First-principles data

Calculations on CsAg2Cl3 in Immm with DFT-HSE06 yield a calculated minimum direct energy gap of 3.72 eV and a calculated SOC-corrected band gap of 3.02 eV. With DFT-HSE06, we obtain for cubic VLi3Se4 in P-43m a calculated minimum direct energy gap of 2.72 eV and a calculated SOC-corrected band gap of 2.44 eV. With DFT-HSE06, we obtain for triclinic GaPdAg2F6 in P-1 a calculated minimum direct energy gap of 2.38 eV. With DFT-HSE06, we obtain for rhombohedral HoB6O12H3 in R3c (remark: 4f levels left out) a calculated minimum direct energy gap of 7.98 eV. Calculations on Cs2SrPu2O7 in I4/mmm with DFT-HSE06 yield a calculated minimum direct energy gap of 2.74 eV. With DFT-HSE06, we obtain for monoclinic Rb3SiS3 in C2/m a calculated minimum direct energy gap of 3.95 eV and a calculated SOC-corrected band gap of 3.71 eV. With DFT-HSE06, we obtain for Tl2SrO4 in Pnma a calculated minimum direct energy gap of 1.19 eV, a calculated SOC-corrected band gap of 1.17 eV and a calculated E_g^dir (with SOC) of 1.17 eV. With DFT-HSE06, we obtain for tetragonal Mo4LuNa5O16 in I41/a a calculated minimum direct energy gap of 5.29 eV and a calculated SOC-corrected band gap of 5.28 eV. With DFT-HSE06, we obtain for monoclinic BiY2Li3Se6 in C2/m a calculated minimum direct energy gap of 3.21 eV, a calculated SOC-corrected band gap of 2.37 eV and a calculated E_g^dir (with SOC) of 2.51 eV. With DFT-r2SCAN, we obtain for rhombohedral Mg3KRb2H9 in R-3m a calculated minimum direct energy gap of 4.14 eV. With DFT-HSE06, we obtain for orthorhombic Pu2CuAcN4 in Cmcm a calculated minimum direct energy gap of 0.63 eV. Calculations on orthorhombic AcB3O6 in Ibam with DFT-HSE06 yield a calculated minimum direct energy gap of 6.71 eV, a calculated SOC-corrected band gap of 6.67 eV and a calculated E_g^dir (with SOC) of 6.67 eV.